Simulation summary

Task: estimate the GGA-PBEsol result for a (010)-oriented NaLiSb<sub>2</sub>Se<sub>4</sub> surface (Cm, no. 8) (slab thickness = 11.5 Å).
Answer: ionization energy 4.82 eV

Task: estimate the GGA-PBEsol result for a (100)-oriented Sc<sub>2</sub>O<sub>3</sub> surface (C2/m, no. 12) (slab thickness = 11.3 Å).
Answer: ionization energy 6.52 eV

Q: What does r²SCAN give for a (001)-oriented trirutile-type MgTa<sub>2</sub>O<sub>6</sub> surface (slab thickness = 18.4 Å)?
A: The ionization energy is 7.78 eV.

Q: What does HSE give for the (11-20) surface of Al2NP (P3m1) (5.2 Å film)?
A: The ionization energy is 5.90 eV.

Task: estimate the GGA-PBEsol result for an atomically thin sheet of ScFeCl<sub>6</sub> (R3, no. 146) (1L).
Answer: ionization energy 7.36 eV

Task: estimate the r²SCAN result for Sn<sub>Sb</sub> in a sheet of MnSb<sub>2</sub>F<sub>12</sub> (16.7% Sn substitution) (remark: doubtful).
Answer: ionization energy 8.91 eV

Q: What does GGA-PBE give for a (11-20)-oriented InGaAlAs<sub>3</sub> surface (P3m1, no. 156) (slab thickness = 4.2 Å)?
A: The ionization energy is 5.34 eV.

Task: estimate the PBE+D3(BJ) result for an atomically thin sheet of PbSnI<sub>6</sub> (R3, no. 146) (1L).
Answer: ionization energy 6.13 eV

Task: estimate the rev-vdW-DF2 result for an atomically thin sheet of InGaSSe (R3m, no. 160) (1L) (remark: doubtful).
Answer: ionization energy 6.09 eV

Task: estimate the GGA-PBE result for an atomically thin sheet of Ge<sub>4</sub>I<sub>5</sub>Br<sub>3</sub> (remark: doubtful).
Answer: ionization energy 5.80 eV

Q: What does LAK give for the (100) surface of GeSiO4 (P21) (4.3 Å film)?
A: The ionization energy is 8.74 eV.

Task: estimate the PBEsol+D3(BJ) result for a (010)-oriented Sn<sub>2</sub>Ge<sub>2</sub>C surface (Cm, no. 8) (slab thickness = 3.9 Å).
Answer: ionization energy 4.50 eV